Computed values

Hg<sub>3</sub>Zn<sub>5</sub>Se<sub>8</sub> (Pm, #6) was studied in MACE-MPA-0 (machine-learned potential), where its formation enthalpy equals -0.5 eV per atom.

Within DFT-PBE, TaZrCu (I4mm) is found to have a calculated VBM–CBM gap of 0.0 eV.

A (11-20) film of B<sub>2</sub>NP (ca. 7 Å thick, in the ordered crystal's own setting) was studied in HSE06@PBE, where its E<sub>vac</sub> − E<sub>VBM</sub> equals 5.4 eV.

Within optB88-vdW, Al6AsP5 (Cm) (remark: doubtful: it includes the strain energy of another functional's geometry) is found to have a formation energy referenced to the F-43m phases of AlP and AlAs of 2.566 meV/atom.

B1 HfN(001) (thickness t = 11.2 Å) was studied in DFT-PBE (remark: doubtful: it includes the strain energy of another functional's geometry), where its surface formation energy equals 1.5 J m-2.

Cs<sub>2</sub>Rb<sub>3</sub>KBr<sub>6</sub> (Cmmm, #65) was studied in SevenNet-l3i5 (machine-learned potential), where its formation enthalpy equals -1.8 eV per atom.

Al<sub>2</sub>PAs (P3m1, #156) was studied in DFT-PBE, where its lattice parameter a equals 3.963 angstrom, its unit-cell edge length c equals 6.511 angstrom, its ρ equals 2.998 g/cm^3, its average nearest-neighbor distance equals 2.412 angstrom and its mean Al–neighbor distance (4 nearest neighbors) equals 2.432 angstrom.

Within HSE06@PBE, the (11-20) surface of delafossite AgAlO2 (R-3m) (5.8 Å film) is found to have an EA of 3.4 eV.

Cd<sub>3</sub>Ga<sub>2</sub>SnO<sub>8</sub> (Cm, #8) was studied in revTPSS (remark: doubtful: it includes the strain energy of another functional's geometry), where its formation enthalpy equals -1.4 eV per atom.

TiVFe<sub>2</sub> (P4/mmm, #123) was studied in DFT-PBEsol, where its volume per atom equals 12 Å³ per atom.

CsCl-type CoFe(110) (thickness t = 12.1 Å) was studied in PET-OMat-S (machine-learned potential), where its surface formation energy equals 2.3 J m-2.

The (100) surface of In3P2As (I-4m2) (8.5 Å film) was studied in HSE03, where its calculated lowest direct bandgap equals 1.528 eV.

A sheet of Sc<sub>2</sub>SeS<sub>2</sub> was studied in DFT-PBEsol, where its lattice parameter a equals 3.717 angstrom, its unit-cell parameter b equals 6.435 angstrom, its average nearest-neighbor distance equals 2.555 angstrom, its out-of-plane distance between the outermost atoms equals 5.947 angstrom and its mean S–neighbor distance (3 nearest neighbors) equals 2.584 angstrom.

YNi<sub>2</sub>B<sub>2</sub>C(100) (I4/mmm, #139) (thickness t = 5.3 Å) was studied in DFT-PBEsol, where its average nearest-neighbor distance equals 1.820 angstrom, its slab thickness between the outermost nuclei equals 3.708 angstrom and its shortest interatomic contact equals 1.451 angstrom.

rock-salt HoN was studied in DFT-PBE (remark: not the ground state), where its N(E) within ~0.4 eV of E<sub>F</sub> equals 4.205 states/eV per atom, its spin polarisation of the electronic states near the Fermi level equals -98.73 % and its maximum spin magnetic moment on a single atom equals 3.876 μ_B. In the lab, HoN (Fm-3m) shows an ordered moment of 8.9 μB (rock salt, for Ho).

Co<sub>2</sub>AsI (P-6m2, #187) was studied in DFT-r2SCAN, where its N(E) within ~0.2 eV of E<sub>F</sub> equals 0.670 states/eV per atom and its mean Fermi speed equals 3.205 10⁵ m/s.